{"formula": "tetragonal CuSr2O4", "sg": "I4/mmm", "xc": "DFT (r2SCAN)", "mean Bader charge (Sr) [e]": 1.60, "mean Bader charge (Cu) [e]": 1.44, "mean Bader charge (O) [e]": -1.16}
{"formula": "orthorhombic Sc2CaS4", "sg": "Pnma", "xc": "DFT (r2SCAN)", "mean Bader charge (Ca) [e]": 1.55, "mean Bader charge (Sc) [e]": 1.89, "mean Bader charge (S) [e]": -1.33}
{"formula": "rhombohedral In4Y3Ca", "sg": "R-3m", "xc": "DFT (r2SCAN)", "mean Bader charge (Ca) [e]": 1.29, "mean Bader charge (Y) [e]": 1.43, "mean Bader charge (In) [e]": -1.40}
{"formula": "Tl2PbGe2S6", "sg": "C2/c", "xc": "r²SCAN+rVV10", "mean Bader charge (Tl) [e]": 0.67, "mean Bader charge (Pb) [e]": 1.11, "mean Bader charge (Ge) [e]": 1.41, "mean Bader charge (S) [e]": -0.88}
{"formula": "monoclinic BiAu2Ca2Sb", "sg": "Pm", "xc": "r²SCAN+rVV10", "mean Bader charge (Ca) [e]": 1.42, "mean Bader charge (Au) [e]": -1.05, "mean Bader charge (Bi) [e]": -0.37, "mean Bader charge (Sb) [e]": -0.37}
{"formula": "cubic RhAlAc2O6", "sg": "Fm-3m", "xc": "DFT (r2SCAN)", "mean Bader charge (Al) [e]": 2.60, "mean Bader charge (Rh) [e]": 1.35, "mean Bader charge (Ac) [e]": 2.28, "mean Bader charge (O) [e]": -1.42}
{"formula": "orthorhombic Bi2Y3Se", "sg": "Immm", "xc": "r²SCAN+rVV10", "mean Bader charge (Y) [e]": 1.71, "mean Bader charge (Bi) [e]": -1.77, "mean Bader charge (Se) [e]": -1.58}
{"formula": "Cd2Sn2SbP3", "sg": "C2", "xc": "r²SCAN+rVV10", "mean Bader charge (Cd) [e]": 0.57, "mean Bader charge (Sn) [e]": 0.88, "mean Bader charge (Sb) [e]": -0.38, "mean Bader charge (P) [e]": -0.84}
{"formula": "rhombohedral Zn2Au4ScY", "sg": "R-3m", "xc": "DFT (r2SCAN)", "mean Bader charge (Y) [e]": 1.83, "mean Bader charge (Sc) [e]": 1.67, "mean Bader charge (Au) [e]": -1.07, "mean Bader charge (Zn) [e]": 0.38}
{"formula": "orthorhombic Al5Pt3Zr2", "sg": "Cmc2_1", "xc": "DFT (r2SCAN)", "mean Bader charge (Zr) [e]": 1.59, "mean Bader charge (Pt) [e]": -3.83, "mean Bader charge (Al) [e]": 1.66}
{"formula": "hexagonal AgTl3I5", "sg": "P-62c", "xc": "r²SCAN+rVV10", "mean Bader charge (Tl) [e]": 0.61, "mean Bader charge (Ag) [e]": 0.39, "mean Bader charge (I) [e]": -0.44}
{"formula": "NiPtPoO6", "sg": "P42nm", "xc": "r²SCAN+U", "mean Bader charge (Ni) [e]": 1.44, "mean Bader charge (Pt) [e]": 1.77, "mean Bader charge (Po) [e]": 2.86, "mean Bader charge (O) [e]": -1.01}
{"formula": "Hf2Ni3", "sg": "I4/mmm", "xc": "DFT (r2SCAN)", "mean Bader charge (Hf) [e]": 1.48, "mean Bader charge (Ni) [e]": -0.99}
{"formula": "Ba3PtAu", "sg": "Cmmm", "xc": "DFT (r2SCAN)", "mean Bader charge (Ba) [e]": 1.10, "mean Bader charge (Pt) [e]": -1.77, "mean Bader charge (Au) [e]": -1.52}
{"formula": "tetragonal TaLi2NaO4", "sg": "I-42m", "xc": "DFT (r2SCAN)", "mean Bader charge (Na) [e]": 0.88, "mean Bader charge (Li) [e]": 0.90, "mean Bader charge (Ta) [e]": 2.78, "mean Bader charge (O) [e]": -1.37}
{"formula": "Ca3ScNi8", "sg": "R3m", "xc": "DFT (r2SCAN)", "mean Bader charge (Ca) [e]": 1.24, "mean Bader charge (Sc) [e]": 1.51, "mean Bader charge (Ni) [e]": -0.65}